Calculated properties

| Crystal | Symmetry | Method | Result |
|---|---|---|---|
| Na₃AlSb₂ | #72 | r²SCAN+rVV10 | m_e* along a 0.43 m_0; electron effective mass along [001] 0.62 m_0; electron m* (∥ b) 0.64 m_0 |
| BaPd2In2Ga | P4/mmm | r²SCAN | bulk elastic modulus 61 GPa |